| Crystal | System | Functional | Remark | E_z in the film (+z along the out-of-plane polarization) [MV/cm] |
|---|---|---|---|---|
| ferroelectric o-phase (Pca21) ZrO2 (001) layer between two grounded Ti-terminated TiN (111) contacts | 8 cation planes thick, rock-salt TiN strained to fit the film, abrupt single-domain model, polarization counted from cubic fluorite, with 1 O added for each outermost cation at its top interface, polarized toward the top interface | PBEsol on r²SCAN+rVV10 geometries | not checked against measurements | 1.2 |